Relaxed structures from a DFT study of N on C's site at the C core of the basal 90° Shockley partial in SiC (P63mc)

They can include metastable forms and reference structures, such as a clean host or a free molecule. Learned potentials proposed many of the starting structures, and made any amorphous part.

The defect in the dipole's cell (C447NSi448, charge +1), relaxed in r2SCAN:
896
Lattice="19.5304 -20.1947 -1.4829 17.7455 20.1947 1.5496 0 0 12.3107" pbc="T T T"
C 7.038 -2.981 -0.092
Si 5.339 -2.253 -0.107
C 19.103 -17.97 -0.036
Si 20.9 -17.345 -0.036
C 20.983 -15.451 -0.012
C 15.688 -15.424 -0.016
Si 17.462 -14.802 -0.01
Si 22.775 -14.826 -0.004
C 17.498 -12.907 0.012
C 22.814 -12.922 0.022
Si 15.736 -12.276 0.013
Si 21.041 -12.286 0.02
Si 26.389 -12.314 0.046
C 10.428 -10.411 0.023
C 15.735 -10.395 0.033
C 21.051 -10.391 0.04
Si 13.963 -9.779 0.033
Si 19.272 -9.76 0.041
Si 24.619 -9.748 0.049
C 8.647 -7.944 0.005
Si 10.416 -7.352 0.033
C 31.814 -5.317 0.027
Si 6.932 -4.856 -0.026
Si 28.179 -4.576 0.036
C 33.737 -2.812 -0.009
C 28.169 -2.602 0.001
Si 31.968 -2.15 -0.024
C 26.399 -10.398 0.052
C 13.94 -7.898 0.051
C 19.249 -7.863 0.061
C 24.615 -7.831 0.065
C 29.973 -7.826 0.051
Si 15.698 -7.259 0.06
Si 21.022 -7.231 0.066
Si 26.399 -7.178 0.066
C 10.404 -5.48 0.051
C 15.643 -5.374 0.086
C 20.966 -5.339 0.088
C 26.383 -5.257 0.081
Si 12.145 -4.821 0.081
Si 17.393 -4.727 0.091
Si 22.737 -4.693 0.095
C 12.065 -2.933 0.114
C 17.274 -2.834 0.116
C 22.619 -2.799 0.126
Si 15.483 -2.216 0.125
Si 20.793 -2.187 0.12
Si 26.225 -2.076 0.132
C 20.576 -0.303 0.139
Si 18.771 0.324 0.13
Si 10.328 -2.397 0.181
C 15.255 -0.333 0.153
Si 13.433 0.283 0.199
Si 24.048 0.369 0.196
C 25.842 -0.22 0.301
C 9.887 -0.585 0.44
C 8.305 -0.558 1.104
C 29.62 -0.195 1.303
C 4.448 -2.876 1.443
Si 2.717 -2.213 1.447
C 2.934 -0.319 1.409
Si 4.758 0.295 1.366
Si 31.411 0.386 1.424
C 4.939 2.183 1.428
Si 6.775 2.77 1.439
Si 18.244 -17.333 1.505
C 23.657 -15.472 1.53
C 18.328 -15.441 1.526
Si 14.832 -14.776 1.527
Si 20.109 -14.812 1.531
C 14.855 -12.892 1.549
Si 7.764 -7.354 1.54
C 7.778 -5.494 1.523
C 30.999 -2.759 1.529
Si 7.884 -2.384 1.451
Si 34.67 -2.185 1.524
Si 29.208 -2.051 1.5
C 34.881 -0.291 1.487
Si 36.684 0.333 1.498
C 31.586 2.275 1.497
Si 33.36 2.882 1.51
Si 28.166 3.021 1.525
C 6.82 4.675 1.493
C 28.179 4.871 1.54
Si 29.948 5.452 1.538
Si 10.43 10.438 1.544
C 15.801 12.309 1.53
C 21.101 12.285 1.533
Si 17.584 12.932 1.527
Si 22.87 12.886 1.536
Si 12.242 12.974 1.528
C 17.646 14.825 1.505
C 22.911 14.766 1.51
Si 14.099 15.485 1.502
Si 19.434 15.452 1.5
C 19.559 17.349 1.468
Si 17.812 17.996 1.469
C 20.15 -12.913 1.554
C 25.488 -12.947 1.577
Si 13.09 -12.271 1.55
Si 18.382 -12.283 1.555
Si 23.712 -12.295 1.567
C 13.085 -10.401 1.567
C 18.387 -10.393 1.575
C 23.725 -10.39 1.583
Si 11.312 -9.803 1.564
Si 16.613 -9.765 1.576
Si 21.942 -9.755 1.583
Si 27.291 -9.747 1.594
C 11.298 -7.933 1.572
C 16.586 -7.874 1.596
C 21.927 -7.851 1.602
C 27.296 -7.82 1.601
Si 13.054 -7.298 1.591
Si 18.352 -7.243 1.603
Si 23.706 -7.21 1.607
Si 29.08 -7.171 1.589
C 13.015 -5.42 1.617
C 18.293 -5.355 1.626
C 23.664 -5.311 1.628
C 29.093 -5.237 1.576
Si 9.536 -4.922 1.608
Si 14.752 -4.752 1.628
Si 20.053 -4.714 1.632
Si 30.925 -4.66 1.563
Si 25.445 -4.646 1.631
C 10.507 2.076 1.645
C 21.25 2.23 1.647
C 26.431 2.39 1.638
Si 12.305 2.769 1.647
Si 17.703 2.838 1.641
Si 22.988 2.877 1.646
C 12.236 4.67 1.605
C 17.615 4.726 1.612
C 22.922 4.762 1.611
Si 8.627 5.287 1.561
Si 14.022 5.331 1.604
Si 19.381 5.365 1.608
Si 24.664 5.431 1.596
C 8.636 7.217 1.555
C 13.992 7.238 1.579
C 19.34 7.258 1.583
C 24.643 7.303 1.577
C 29.953 7.323 1.558
Si 12.205 7.864 1.57
Si 17.559 7.88 1.579
Si 22.869 7.895 1.579
Si 28.18 7.922 1.562
C 12.207 9.777 1.551
C 17.551 9.771 1.557
C 22.857 9.769 1.562
Si 15.777 10.407 1.551
Si 21.088 10.397 1.556
Si 26.397 10.381 1.565
C 9.551 -3.09 1.655
C 14.642 -2.859 1.656
C 19.932 -2.821 1.656
C 25.351 -2.746 1.668
Si 12.864 -2.256 1.682
Si 18.125 -2.201 1.656
Si 23.486 -2.157 1.669
C 17.919 -0.316 1.67
C 23.219 -0.279 1.721
Si 16.109 0.31 1.683
Si 21.419 0.338 1.683
C 15.939 2.202 1.651
C 12.572 -0.379 1.761
Si 10.703 0.182 1.89
Si 26.624 0.544 1.883
Si 7.488 0.213 2.756
Si 28.832 0.548 2.806
C 5.621 -0.36 2.875
C 19.104 -17.97 3.041
Si 20.9 -17.345 3.041
Si 6.93 -4.854 3.048
C 7.012 -2.98 2.995
Si 5.332 -2.251 2.975
C 32.238 -0.263 2.977
Si 2.073 0.322 2.958
Si 34.036 0.349 3.021
C 7.684 2.105 2.968
C 2.241 2.212 2.98
C 34.205 2.239 3.047
C 29.008 2.396 3.042
Si 4.054 2.827 2.976
Si 30.767 2.944 3.044
Si 5.929 5.333 3.034
C 14.977 14.841 3.044
C 20.292 14.808 3.043
Si 22.069 15.422 3.041
Si 16.779 15.466 3.039
C 16.898 17.363 3.013
C 20.984 -15.452 3.066
C 15.688 -15.424 3.062
Si 17.462 -14.801 3.068
Si 22.775 -14.827 3.073
C 17.498 -12.907 3.09
C 22.814 -12.922 3.1
Si 15.735 -12.276 3.091
Si 21.041 -12.286 3.098
Si 26.389 -12.315 3.124
C 10.429 -10.411 3.1
C 15.734 -10.395 3.11
C 21.051 -10.391 3.117
C 26.399 -10.398 3.13
Si 13.962 -9.778 3.11
Si 19.272 -9.76 3.118
Si 24.619 -9.748 3.127
C 8.647 -7.95 3.083
C 13.938 -7.897 3.128
C 19.249 -7.863 3.138
C 24.615 -7.832 3.142
C 29.973 -7.826 3.129
Si 10.418 -7.358 3.116
Si 15.696 -7.259 3.138
Si 21.022 -7.231 3.144
Si 26.399 -7.178 3.144
C 10.41 -5.505 3.138
C 31.814 -5.317 3.104
Si 28.179 -4.576 3.114
C 33.737 -2.812 3.069
C 28.169 -2.602 3.079
Si 31.968 -2.15 3.054
Si 9.543 2.692 3.138
C 9.529 4.623 3.118
C 14.936 4.709 3.149
C 25.546 4.833 3.136
C 30.812 4.818 3.071
Si 11.321 5.297 3.134
Si 16.711 5.353 3.145
Si 22.031 5.382 3.145
Si 27.301 5.467 3.09
C 11.311 7.218 3.111
C 16.672 7.251 3.121
C 21.997 7.269 3.121
C 27.295 7.329 3.099
Si 9.531 7.865 3.095
Si 14.886 7.873 3.115
Si 20.22 7.883 3.119
Si 25.52 7.913 3.112
C 9.537 9.787 3.083
C 14.883 9.772 3.093
C 20.208 9.768 3.098
C 25.511 9.777 3.105
Si 13.105 10.416 3.087
Si 18.438 10.403 3.092
Si 23.737 10.385 3.099
C 13.128 12.328 3.069
C 18.459 12.3 3.069
C 23.739 12.26 3.079
Si 14.92 12.944 3.065
Si 20.234 12.918 3.068
C 15.641 -5.373 3.162
C 20.966 -5.339 3.166
C 26.383 -5.257 3.158
Si 12.139 -4.819 3.163
Si 17.391 -4.727 3.168
Si 22.737 -4.693 3.173
C 12.08 -2.934 3.208
C 17.271 -2.835 3.192
C 22.619 -2.799 3.203
Si 10.322 -2.405 3.239
Si 15.478 -2.218 3.202
Si 20.792 -2.187 3.198
Si 26.225 -2.076 3.21
C 15.252 -0.334 3.23
C 20.575 -0.303 3.217
Si 18.771 0.323 3.208
C 13.244 2.169 3.199
C 18.606 2.215 3.184
C 23.867 2.26 3.191
Si 15.021 2.819 3.184
Si 20.358 2.851 3.18
Si 25.57 2.97 3.175
C 20.276 4.738 3.151
Si 13.427 0.279 3.276
Si 24.048 0.369 3.273
C 25.842 -0.22 3.379
C 9.895 -0.576 3.528
C 8.309 -0.559 4.181
C 29.62 -0.195 4.38
Si 4.757 0.295 4.443
C 4.439 -2.875 4.525
Si 7.888 -2.389 4.521
Si 2.713 -2.213 4.527
C 2.933 -0.318 4.488
Si 31.411 0.386 4.502
C 4.938 2.183 4.507
Si 6.776 2.77 4.517
C 19.56 17.349 4.544
Si 17.813 17.996 4.545
C 18.009 19.891 4.519
Si 18.244 -17.333 4.582
C 23.657 -15.472 4.609
C 18.328 -15.441 4.603
Si 14.832 -14.777 4.605
Si 20.109 -14.812 4.608
C 14.856 -12.893 4.626
C 20.15 -12.913 4.632
Si 13.091 -12.272 4.628
Si 18.382 -12.283 4.633
Si 23.712 -12.295 4.645
C 13.087 -10.403 4.645
Si 11.313 -9.806 4.643
Si 7.764 -7.353 4.616
C 7.779 -5.495 4.599
Si 30.925 -4.66 4.64
C 30.999 -2.759 4.606
Si 34.671 -2.185 4.601
Si 29.208 -2.051 4.577
C 34.881 -0.291 4.565
Si 36.684 0.333 4.576
C 31.586 2.275 4.575
Si 33.36 2.882 4.588
Si 28.166 3.021 4.603
C 6.82 4.675 4.572
C 28.179 4.871 4.618
Si 8.627 5.286 4.639
Si 29.948 5.451 4.616
C 8.637 7.217 4.633
C 29.954 7.322 4.636
Si 12.205 7.864 4.647
Si 28.18 7.922 4.639
C 12.207 9.777 4.628
C 17.551 9.771 4.635
C 22.857 9.767 4.64
Si 10.43 10.438 4.621
Si 15.777 10.407 4.628
Si 21.088 10.396 4.634
Si 26.397 10.379 4.644
C 15.801 12.309 4.607
C 21.1 12.284 4.611
Si 17.584 12.931 4.604
Si 22.869 12.885 4.613
Si 12.242 12.974 4.606
C 17.646 14.825 4.582
C 22.908 14.764 4.589
Si 14.099 15.485 4.58
Si 19.435 15.452 4.577
C 25.488 -12.947 4.655
C 18.387 -10.393 4.653
C 23.725 -10.39 4.661
Si 16.613 -9.765 4.653
Si 21.942 -9.755 4.661
Si 27.291 -9.747 4.672
C 11.3 -7.942 4.654
C 16.586 -7.874 4.674
C 21.927 -7.851 4.68
C 27.296 -7.82 4.679
Si 13.053 -7.298 4.67
Si 18.351 -7.243 4.68
Si 23.707 -7.21 4.685
Si 29.08 -7.171 4.667
C 13.016 -5.423 4.697
C 18.292 -5.354 4.703
C 23.664 -5.311 4.705
C 29.093 -5.237 4.654
Si 9.539 -4.919 4.68
Si 14.752 -4.752 4.707
Si 20.053 -4.714 4.709
Si 25.445 -4.646 4.708
C 9.555 -3.088 4.746
C 14.647 -2.859 4.74
C 19.93 -2.821 4.733
C 25.351 -2.746 4.746
Si 18.123 -2.201 4.734
Si 23.487 -2.157 4.747
C 17.918 -0.316 4.748
C 10.509 2.082 4.726
C 15.938 2.201 4.728
C 21.25 2.23 4.724
C 26.431 2.39 4.716
Si 12.305 2.77 4.725
Si 17.702 2.838 4.718
Si 22.988 2.877 4.723
C 12.237 4.67 4.682
C 17.615 4.726 4.689
C 22.922 4.762 4.688
Si 14.022 5.332 4.682
Si 19.38 5.365 4.685
Si 24.664 5.431 4.673
C 13.992 7.238 4.657
C 19.34 7.258 4.661
C 24.643 7.303 4.655
Si 17.559 7.88 4.656
Si 22.869 7.894 4.657
Si 12.868 -2.259 4.76
C 12.575 -0.379 4.842
C 23.219 -0.279 4.799
Si 16.107 0.309 4.76
Si 21.419 0.338 4.76
Si 10.707 0.187 4.967
Si 26.624 0.544 4.96
Si 7.49 0.21 5.828
Si 28.832 0.548 5.884
C 5.622 -0.36 5.953
Si 2.073 0.322 6.036
C 7.685 2.103 6.047
C 19.103 -17.97 6.119
Si 20.9 -17.345 6.119
C 20.983 -15.451 6.144
C 15.688 -15.424 6.14
Si 17.462 -14.801 6.146
Si 6.931 -4.854 6.12
C 7.012 -2.98 6.072
C 33.738 -2.812 6.146
Si 5.332 -2.252 6.051
Si 31.968 -2.15 6.131
C 32.238 -0.263 6.054
Si 34.036 0.349 6.098
C 2.242 2.212 6.059
C 34.205 2.239 6.124
C 29.008 2.395 6.12
Si 4.054 2.827 6.054
Si 30.767 2.944 6.121
C 30.812 4.818 6.149
Si 5.93 5.332 6.112
C 13.128 12.328 6.147
C 18.458 12.3 6.147
Si 14.92 12.944 6.143
Si 20.233 12.918 6.145
C 14.977 14.841 6.122
C 20.29 14.808 6.121
Si 22.067 15.422 6.118
Si 16.779 15.465 6.117
C 16.899 17.363 6.091
Si 22.775 -14.827 6.151
C 17.498 -12.907 6.168
C 22.814 -12.922 6.177
Si 15.736 -12.276 6.169
Si 21.041 -12.286 6.176
Si 26.389 -12.314 6.201
C 10.429 -10.411 6.18
C 15.734 -10.395 6.188
C 21.051 -10.391 6.195
C 26.399 -10.398 6.207
Si 13.963 -9.779 6.188
Si 19.272 -9.76 6.196
Si 24.619 -9.748 6.204
C 8.647 -7.95 6.16
C 13.939 -7.898 6.207
C 19.248 -7.863 6.216
C 24.615 -7.831 6.22
C 29.973 -7.826 6.207
Si 10.418 -7.358 6.192
Si 15.696 -7.259 6.216
Si 21.022 -7.231 6.222
Si 26.399 -7.178 6.222
C 10.411 -5.506 6.218
C 15.641 -5.374 6.241
C 20.966 -5.339 6.243
C 26.383 -5.257 6.236
C 31.814 -5.317 6.182
Si 12.139 -4.82 6.239
Si 17.392 -4.727 6.247
Si 28.179 -4.576 6.191
C 28.169 -2.602 6.156
Si 9.543 2.692 6.216
C 9.529 4.623 6.197
C 14.936 4.709 6.227
C 20.276 4.738 6.229
C 25.546 4.833 6.213
Si 11.321 5.297 6.211
Si 16.711 5.354 6.223
Si 22.031 5.381 6.223
Si 27.301 5.467 6.168
C 11.311 7.218 6.188
C 16.672 7.252 6.199
C 21.997 7.268 6.199
C 27.295 7.33 6.177
Si 9.531 7.865 6.172
Si 14.886 7.873 6.192
Si 20.22 7.883 6.196
Si 25.52 7.912 6.19
C 9.537 9.787 6.161
C 14.883 9.772 6.171
C 20.208 9.768 6.176
C 25.511 9.775 6.183
Si 13.105 10.416 6.164
Si 18.438 10.403 6.17
Si 23.737 10.385 6.176
C 23.739 12.26 6.157
Si 22.737 -4.693 6.251
C 12.08 -2.935 6.291
C 17.272 -2.835 6.272
C 22.619 -2.799 6.281
Si 10.321 -2.407 6.313
Si 15.479 -2.218 6.282
Si 20.792 -2.187 6.275
Si 26.225 -2.076 6.287
C 15.253 -0.334 6.309
C 20.575 -0.304 6.294
Si 18.771 0.323 6.285
C 13.245 2.168 6.278
C 18.606 2.215 6.261
C 23.867 2.261 6.268
Si 15.021 2.819 6.262
Si 20.358 2.851 6.258
Si 25.57 2.971 6.253
Si 13.43 0.279 6.352
Si 24.048 0.369 6.351
C 25.842 -0.22 6.456
C 9.897 -0.578 6.61
C 8.312 -0.558 7.259
C 29.62 -0.195 7.458
Si 4.759 0.294 7.52
C 4.444 -2.876 7.605
Si 7.886 -2.386 7.591
Si 2.715 -2.213 7.606
C 2.935 -0.319 7.566
C 34.881 -0.291 7.642
Si 31.411 0.386 7.579
C 4.939 2.182 7.585
Si 6.777 2.766 7.595
C 19.559 17.349 7.624
Si 17.812 17.996 7.624
C 18.009 19.891 7.597
Si 18.244 -17.333 7.66
C 23.657 -15.472 7.686
C 18.328 -15.441 7.681
Si 14.832 -14.776 7.682
Si 20.109 -14.812 7.686
C 14.856 -12.892 7.704
C 20.15 -12.913 7.71
C 25.488 -12.947 7.732
Si 13.091 -12.271 7.706
Si 18.382 -12.283 7.71
Si 23.712 -12.295 7.722
C 13.086 -10.402 7.723
C 18.387 -10.394 7.73
C 23.725 -10.39 7.739
Si 11.312 -9.804 7.722
Si 16.613 -9.765 7.731
Si 21.942 -9.755 7.738
Si 27.291 -9.747 7.75
C 11.299 -7.936 7.735
Si 7.764 -7.353 7.691
Si 13.055 -7.299 7.748
Si 29.08 -7.171 7.745
C 7.779 -5.494 7.675
C 29.093 -5.236 7.732
Si 30.925 -4.66 7.718
C 30.999 -2.759 7.684
Si 34.67 -2.185 7.679
Si 29.208 -2.051 7.655
Si 36.683 0.334 7.654
C 31.586 2.275 7.652
Si 33.36 2.882 7.665
Si 28.166 3.021 7.68
C 6.821 4.672 7.651
C 28.179 4.871 7.696
Si 8.627 5.287 7.716
Si 29.948 5.451 7.693
C 8.636 7.217 7.71
C 13.992 7.238 7.734
C 19.34 7.258 7.739
C 24.643 7.303 7.733
C 29.954 7.322 7.714
Si 12.205 7.864 7.725
Si 17.559 7.88 7.734
Si 22.869 7.894 7.735
Si 28.18 7.922 7.718
C 12.207 9.777 7.706
C 17.551 9.771 7.712
C 22.857 9.767 7.718
Si 10.43 10.438 7.699
Si 15.777 10.407 7.706
Si 21.088 10.396 7.711
Si 26.397 10.379 7.721
C 15.801 12.309 7.685
C 21.1 12.284 7.689
Si 17.584 12.931 7.682
Si 22.869 12.885 7.689
Si 12.242 12.974 7.683
C 17.646 14.825 7.66
C 22.908 14.764 7.666
Si 14.1 15.485 7.657
Si 19.434 15.452 7.655
C 16.586 -7.874 7.751
C 21.927 -7.851 7.757
C 27.296 -7.82 7.757
Si 18.352 -7.243 7.758
Si 23.706 -7.21 7.762
C 13.017 -5.423 7.776
C 18.293 -5.355 7.781
C 23.664 -5.311 7.783
Si 9.537 -4.92 7.751
Si 14.754 -4.753 7.785
Si 20.053 -4.714 7.787
Si 25.445 -4.646 7.786
C 9.552 -3.088 7.836
C 14.643 -2.86 7.823
C 19.932 -2.821 7.811
C 25.351 -2.746 7.823
Si 12.864 -2.26 7.838
Si 18.126 -2.201 7.811
Si 23.486 -2.157 7.824
C 17.919 -0.316 7.826
Si 16.109 0.31 7.838
Si 21.419 0.338 7.838
C 10.51 2.078 7.808
C 15.939 2.202 7.806
C 21.249 2.23 7.802
C 26.431 2.39 7.794
Si 12.307 2.77 7.804
Si 17.703 2.838 7.796
Si 22.988 2.877 7.801
C 12.237 4.67 7.76
C 17.616 4.726 7.767
C 22.922 4.762 7.766
Si 14.022 5.332 7.759
Si 19.381 5.365 7.763
Si 24.664 5.431 7.751
C 12.577 -0.381 7.923
C 23.219 -0.279 7.876
Si 10.714 0.184 8.042
Si 26.624 0.544 8.038
Si 7.492 0.203 8.906
C 5.626 -0.363 9.031
Si 28.832 0.548 8.962
Si 5.333 -2.252 9.131
C 32.238 -0.263 9.132
Si 2.073 0.322 9.113
C 7.688 2.096 9.128
C 2.241 2.212 9.136
Si 4.053 2.827 9.131
C 19.103 -17.97 9.197
Si 20.9 -17.345 9.197
C 20.983 -15.451 9.221
C 15.688 -15.424 9.217
Si 17.462 -14.801 9.223
Si 22.775 -14.826 9.229
C 17.498 -12.907 9.245
Si 15.736 -12.276 9.246
C 8.648 -7.945 9.239
Si 6.929 -4.857 9.193
C 7.026 -2.983 9.154
C 33.737 -2.812 9.224
C 28.169 -2.602 9.234
Si 31.968 -2.15 9.209
Si 34.036 0.349 9.176
C 34.205 2.24 9.202
C 29.008 2.395 9.197
Si 30.767 2.943 9.199
C 30.812 4.818 9.227
Si 5.929 5.333 9.19
Si 27.301 5.467 9.246
Si 9.531 7.866 9.25
C 9.537 9.787 9.238
C 14.883 9.772 9.249
Si 13.105 10.416 9.242
Si 18.438 10.403 9.247
C 13.128 12.328 9.225
C 18.459 12.3 9.225
C 23.739 12.261 9.234
Si 14.92 12.944 9.221
Si 20.233 12.918 9.223
C 14.977 14.841 9.2
C 20.291 14.808 9.199
Si 22.068 15.421 9.194
Si 16.778 15.465 9.195
C 16.898 17.363 9.169
C 22.814 -12.922 9.255
Si 21.041 -12.286 9.253
Si 26.389 -12.314 9.279
C 10.428 -10.411 9.257
C 15.735 -10.395 9.266
C 21.051 -10.391 9.273
C 26.399 -10.398 9.285
Si 13.963 -9.779 9.266
Si 19.272 -9.76 9.274
Si 24.619 -9.748 9.282
C 13.94 -7.899 9.284
C 19.249 -7.863 9.293
C 24.615 -7.831 9.298
C 29.973 -7.826 9.285
Si 10.418 -7.356 9.273
Si 15.698 -7.26 9.293
Si 21.022 -7.231 9.299
Si 26.399 -7.178 9.299
C 10.408 -5.487 9.301
C 15.643 -5.374 9.319
C 20.966 -5.339 9.321
C 26.383 -5.257 9.314
C 31.814 -5.317 9.26
Si 12.147 -4.824 9.318
Si 17.393 -4.727 9.324
Si 22.737 -4.693 9.328
Si 28.179 -4.576 9.269
C 17.275 -2.835 9.349
C 18.606 2.215 9.339
C 23.867 2.26 9.346
Si 9.544 2.693 9.295
Si 15.023 2.82 9.339
Si 20.359 2.851 9.336
Si 25.57 2.97 9.33
C 9.528 4.623 9.274
C 14.936 4.71 9.305
C 20.276 4.738 9.307
C 25.546 4.833 9.291
Si 11.321 5.297 9.289
Si 16.712 5.354 9.301
Si 22.032 5.382 9.301
C 11.311 7.218 9.266
C 16.672 7.252 9.276
C 21.997 7.269 9.278
C 27.295 7.329 9.255
Si 14.886 7.873 9.27
Si 20.22 7.883 9.274
Si 25.52 7.913 9.268
C 20.208 9.768 9.254
C 25.511 9.776 9.261
Si 23.737 10.385 9.253
C 12.066 -2.939 9.382
C 22.619 -2.799 9.358
Si 10.326 -2.405 9.374
Si 15.484 -2.217 9.358
Si 20.793 -2.187 9.353
Si 26.225 -2.076 9.365
C 15.255 -0.333 9.386
C 20.576 -0.303 9.372
Si 13.434 0.283 9.43
Si 18.771 0.324 9.363
Si 24.048 0.369 9.429
C 13.247 2.17 9.355
C 25.842 -0.22 9.534
C 9.897 -0.606 9.708
C 8.318 -0.581 10.339
C 29.62 -0.195 10.536
C 2.934 -0.319 10.643
Si 4.758 0.295 10.597
Si 18.244 -17.333 10.738
C 4.444 -2.876 10.681
Si 7.872 -2.386 10.672
Si 2.714 -2.213 10.683
Si 29.208 -2.051 10.733
C 34.881 -0.291 10.72
Si 36.683 0.334 10.731
Si 31.411 0.386 10.657
C 4.938 2.182 10.662
C 31.586 2.275 10.73
Si 6.775 2.769 10.671
Si 33.359 2.882 10.743
C 6.82 4.674 10.727
C 17.646 14.825 10.738
C 22.909 14.764 10.744
Si 14.099 15.485 10.735
Si 19.434 15.452 10.733
C 19.558 17.349 10.702
Si 17.812 17.996 10.702
C 18.009 19.891 10.675
C 23.657 -15.472 10.763
C 18.328 -15.441 10.759
Si 14.832 -14.776 10.76
Si 20.109 -14.812 10.764
C 14.856 -12.892 10.782
C 20.15 -12.913 10.787
C 25.488 -12.947 10.81
Si 13.091 -12.271 10.783
Si 18.382 -12.283 10.788
Si 23.712 -12.295 10.8
C 13.086 -10.402 10.8
C 18.387 -10.394 10.808
C 23.725 -10.39 10.816
Si 11.313 -9.805 10.799
Si 16.613 -9.765 10.809
Si 21.942 -9.755 10.816
Si 27.291 -9.747 10.827
C 11.3 -7.937 10.809
C 16.587 -7.874 10.829
C 21.927 -7.851 10.835
C 27.296 -7.82 10.834
Si 7.768 -7.35 10.771
Si 13.057 -7.301 10.825
Si 18.352 -7.243 10.836
Si 23.706 -7.21 10.84
Si 29.08 -7.171 10.822
C 7.786 -5.474 10.753
C 29.093 -5.237 10.809
Si 9.538 -4.931 10.829
Si 30.924 -4.66 10.796
C 30.999 -2.759 10.762
Si 34.67 -2.185 10.757
Si 28.166 3.021 10.758
C 12.237 4.671 10.838
C 17.616 4.726 10.845
C 22.922 4.762 10.844
C 28.178 4.871 10.774
Si 8.626 5.288 10.794
Si 14.022 5.332 10.837
Si 19.381 5.365 10.841
Si 24.664 5.431 10.829
Si 29.948 5.451 10.771
C 8.636 7.217 10.788
C 13.992 7.239 10.812
C 19.34 7.258 10.817
C 24.643 7.303 10.811
C 29.953 7.323 10.791
Si 12.205 7.864 10.803
Si 17.559 7.88 10.812
Si 22.869 7.895 10.813
Si 28.18 7.922 10.795
C 12.207 9.777 10.784
C 17.551 9.771 10.79
C 22.857 9.769 10.796
Si 10.43 10.438 10.777
Si 15.777 10.407 10.784
Si 21.088 10.396 10.789
Si 26.397 10.381 10.799
C 15.801 12.309 10.763
C 21.101 12.285 10.767
Si 17.584 12.931 10.76
Si 22.87 12.886 10.766
Si 12.242 12.974 10.761
C 13.02 -5.423 10.852
C 18.293 -5.355 10.859
C 23.664 -5.311 10.861
Si 14.757 -4.753 10.862
Si 20.054 -4.714 10.865
Si 25.445 -4.646 10.864
N 9.543 -3.091 10.879
C 14.649 -2.859 10.895
C 19.932 -2.821 10.889
C 25.351 -2.746 10.901
Si 12.877 -2.251 10.913
Si 18.126 -2.201 10.889
Si 23.487 -2.157 10.902
C 17.92 -0.316 10.903
Si 16.11 0.311 10.916
Si 21.419 0.338 10.915
C 10.511 2.079 10.881
C 15.939 2.202 10.884
C 21.25 2.23 10.88
C 26.431 2.39 10.871
Si 12.308 2.772 10.88
Si 17.704 2.838 10.874
Si 22.988 2.877 10.879
C 12.58 -0.375 10.997
C 23.219 -0.279 10.954
Si 10.716 0.191 11.125
Si 26.624 0.544 11.116
Si 7.486 0.213 11.989
Si 28.832 0.548 12.039
C 5.624 -0.362 12.107
C 32.238 -0.263 12.21
Si 2.073 0.322 12.191
C 7.685 2.103 12.2
C 2.241 2.212 12.213
Si 4.053 2.828 12.209
C 16.898 17.363 12.246
Si 34.036 0.349 12.254
C 34.205 2.24 12.28
C 29.008 2.395 12.275
Si 30.767 2.944 12.277
C 30.812 4.818 12.304
Si 5.929 5.333 12.267
Si 27.301 5.467 12.323
C 11.311 7.219 12.344
C 27.295 7.33 12.333
Si 9.531 7.866 12.328
Si 14.886 7.873 12.348
Si 25.52 7.913 12.345
C 9.537 9.787 12.316
C 14.883 9.772 12.326
C 20.208 9.768 12.331
C 25.512 9.778 12.339
Si 13.105 10.416 12.32
Si 18.438 10.403 12.325
Si 23.738 10.388 12.331
C 13.128 12.328 12.302
C 18.459 12.3 12.303
C 23.743 12.267 12.312
Si 14.92 12.944 12.298
Si 20.233 12.918 12.301
C 14.977 14.841 12.278
C 20.291 14.808 12.277
Si 22.068 15.422 12.273
Si 16.778 15.466 12.273
C 13.246 2.17 12.432
C 18.606 2.215 12.417
C 23.867 2.26 12.424
Si 9.544 2.694 12.371
Si 15.023 2.82 12.417
Si 20.359 2.851 12.413
Si 25.57 2.97 12.408
C 9.528 4.623 12.351
C 14.936 4.71 12.382
C 20.276 4.738 12.384
C 25.546 4.833 12.369
Si 11.321 5.297 12.367
Si 16.711 5.354 12.378
Si 22.032 5.382 12.378
C 16.672 7.252 12.354
C 21.997 7.269 12.355
Si 20.22 7.883 12.352
C 18.009 19.892 13.752
